Simulation summary

compound, space group, system, functional, remark, result
cubic CuNY3, Pm-3m, -, r2SCAN meta-GGA, -, bulk modulus B_0 88 GPa
tetragonal As4Pb2SiSn, I-4, in the Cd2SnSiAs4 lattice, DFT (PBEsol), -, calculated E_g 0.0 eV
hexagonal Fe3InSn2, P6/mmm, -, DFT (PBEsol), not the ground state, net magnetic moment μ 0.8 Bohr magnetons per atom
orthorhombic Cd2STe, Pmn2_1, at p = 2 GPa, r2SCAN meta-GGA, without LO-TO splitting, ω_max(Γ) 282 cm⁻¹
tetragonal AsCuS2Sc2, I-4m2, -, PET-OMAD-S (machine-learned potential), -, bulk modulus B_0 70 GPa
SrCaMgTeO6, Cm, -, optPBE-vdW, doubtful, harmonic mean of the directional hole effective masses 1.921 m0
Ba3La4S9, R3, -, TASK, doubtful, harmonic mean of the directional hole effective masses 1.236 m0
tetragonal BeCd3Se4, I-42m, -, DFT (PBEsol), -, V/N 25 Å³/atom